DFT results

According to PET-OMAD-S (machine-learned potential), Zn₃Be₃Se₅Te (P3m1, #156) has a bulk modulus of 66 GPa.

According to PET-OMat-S (machine-learned potential), MgHgSn₂As₃P (P1, #1) (+1.5% equibiaxial strain in (001)) has an energy relative to the unstrained structure of 2.456 meV atom⁻¹ and a mean in-plane stress (negative in compression) of 0.904 GPa.

At the r2SCAN+D3(BJ) level, In₃GaTe₂SeS (Cm, #8) (sheared by +4.5% between the [001] and [010] axes) shows a min. optical phonon freq. at Γ (imag. as negative) of 39.01 cm⁻¹.

At the r²SCAN level, Mo3Co3Al2 (R32) (at 12 GPa) shows a theoretical band gap of 0.00 eV.

At the GGA-PBEsol level, rhombohedral perovskite LaAlO₃ ([11̄00] axis strained by +2.4%, remaining dimensions unchanged) shows an energy relative to the unstrained structure of 6.632 meV atom⁻¹ and a tension-positive uniaxial stress of 8.123 GPa.

At the GGA-PBEsol level, Hf2ZrGeO8 (I-4) shows a min. optical phonon freq. at Γ (imag. as negative) of 111.2 cm⁻¹.

According to HSE06, PbS₂ (Pa3̄, #205) has a theoretical band gap of 1.49 eV.

At the AM05 level, chalcopyrite CdSnAs₂ shows a theoretical band gap of 0.00 eV. Experiment gives it a band gap of 0.26 eV (chalcopyrite).

According to GGA-PBEsol, TiRh₂Al (Fm3̄m, #225) has an average DOS within approximately ±0.2 eV of the Fermi level of 0.834 states/eV per atom and an average Fermi velocity of 2.612 10⁵ m/s.

According to HSE06, Mn2HgSeTe2 (Cm) (remark: not the ground state) has a heat of formation of -0.64 eV per atom.

At the SevenNet-l3i5 (machine-learned potential) level, TiWCu (I4mm, #107) (remark: doubtful: it relaxed to a cell whose proportions differ from the given one's by over 8%) shows a G_VRH of 42.89 GPa, an isotropic Young's modulus in the Voigt–Reuss–Hill (VRH) scheme of 115.1 GPa, an elastic stiffness coefficient c11 of 144.4 GPa, an elastic stiffness coefficient c12 of 108.9 GPa, an elastic stiffness coefficient c13 of 109.7 GPa and an elastic stiffness coefficient c33 of 150.3 GPa.

According to PET-MAD-S 1.6+D3(BJ) (machine-learned potential), NaLiCdSnTe₄ (I4̄, #82) (remark: doubtful: the cell and its end members may not have kept one structure) has an excess enthalpy over a mechanical mixture of I4̄ Na₂CdSnTe₄ and I4̄ Li₂CdSnTe₄ of -1.735 meV atom⁻¹.